Computed values

Within DFT-HSE06, ZrFeOs2B2 (Cmmm) (up-up-down spin configuration) is found to have a computed electronic band gap of 0.0 eV.
Within v2-sregTM, Co3AgAl4 (P3m1) (keeping the Co3CuAl4 lattice) is found to have a D(E) averaged from about 0.2 eV below to about 0.2 eV above E_F of 0.633 states/eV per atom, a spin polarisation in the vicinity of the Fermi level of -34.95 % and a highest spin magnetic moment among all atomic sites of 1.556 μ_B.